DFT results

Task: estimate the r²SCAN result for a neutral C interstitial in Sr2CuNi3Sb4 [P-4m2] (30-atom cell).
Answer: maximum host-atom displacement 0.338 Å

Task: estimate the HSE result for ordered Hf$_{0.5}$Ti$_{0.5}$In$_{0.5}$Al$_{0.5}$ [I4/mmm].
Answer: density of states within about 0.4 eV of the Fermi energy 0.505 states/eV per atom, G$_{H}$ 71.28 GPa, modulus of elasticity (Hill average) 176.0 GPa, highest Γ-point phonon frequency of the simulation cell 328.4 cm^-1, mixing enthalpy with respect to P4/mmm Ti$_{2}$InAl and P4/mmm Hf$_{2}$InAl 1.177 meV/atom and isotropic Poisson ratio (VRH) 0.234

Task: estimate the HISS result for a neutral Sc monovacancy in Sc$_{6}$Al$_{2}$N [Fm$\bar{3}$m] (36-atom host supercell).
Answer: density of states within about 0.4 eV of the Fermi energy 0.656 states/eV per atom

Task: estimate the PET-MAD-S 1.6 (machine-learned potential) result for a Ru$_{4}$Ir(10$\bar{1}$1) slab [R$\bar{3}$m] (6.9 Å thick layer).
Answer: surface energy γ 3.03 J m-2

Q: What does r²SCAN give for a Mg$_{2}$CuAs$_{2}$O$_{8}$(001) slab [P$\bar{1}$] (18.6 Å thick layer)?
A: The VBM depth below vacuum is 7.51 eV.

Task: estimate the r²SCAN result for a neutral O monovacancy in BaOsTeO$_{6}$ [P312] (27-atom host supercell).
Answer: avg. 1NN radial relaxation around the defect (+ outward, − inward) -0.089 Å and maximum host-atom displacement 0.359 Å

Task: estimate the HSE result for a (100) surface slab of EuZnSbF (film thickness ~8 Å).
Answer: largest on-site spin moment 6.855 μ_B

Q: What does MACE-MPA-0 (machine-learned potential) give for La$_{3}$Y$_{2}$ScO$_{6}$ [C2/m]?
A: The bulk modulus B is 97 GPa.

Task: estimate the mBJ result for InAl$_{3}$Ga$_{2}$Se$_{5}$S [Cm].
Answer: calculated energy gap 1.94 eV

Task: estimate the GGA-PBEsol result for Hf$_{3}$Zr$_{3}$B$_{3}$N$_{2}$ [Cm].
Answer: heat of formation -1.05 eV/atom

Task: estimate the GGA-PBEsol result for F at the Cl position in Cs$_{2}$SnCl$_{2}$At$_{2}$ [I4/mmm] (site fraction 1/10).
Answer: substitution energy E$_{sub}$ -1.39 eV

Task: estimate the r²SCAN result for Zn substituting for In (site 3 of 3) in In6As5Sb [P-4m2] (8.33% Zn) (remark: doubtful).
Answer: total spin moment per cell 0.478 μ_B and largest on-site spin moment 0.057 μ_B